{"compound": "Cu3Ga3SiTe8", "space_group": "P-4", "method": "DFT-HSE06", "V/N [Å3/atom]": 29}